First-principles data

r2SCAN predicts that Y5AuSe4 (I4/m) has a calculated bandgap of 0.00 eV.
HSE06 gives strontianite (SrCO3) (Pnma) a calculated bandgap of 6.44 eV.
HSE06 predicts that RbGd2CuTe4 (Cmcm) has a calculated bandgap of 1.18 eV.
r2SCAN predicts that Hf2ZrC3 (P-3m1) has a calculated bandgap of 0.00 eV.
HSE06 gives AgCuZnSnTe4 (I-4) a calculated bandgap of 0.44 eV.
r2SCAN predicts that Ti3PdO (I4/mcm) has a calculated bandgap of 0.00 eV.
HSE06 gives Sr6La2Al5Ta3O24 (R-3m) a calculated bandgap of 5.09 eV.
HSE06 predicts that Ba3Sb2O6 (P-1) has a calculated bandgap of 3.78 eV.
HSE06 gives MgAs2O6 (P-31m) a calculated bandgap of 5.46 eV.
r2SCAN gives Sc11Rh4Al9 (Cmmm) a calculated bandgap of 0.00 eV.
r2SCAN predicts that PuNi2Si2 (I4/mmm) has a calculated bandgap of 0.00 eV.
r2SCAN predicts that Y4AgS2 (R-3m) has a calculated bandgap of 0.00 eV.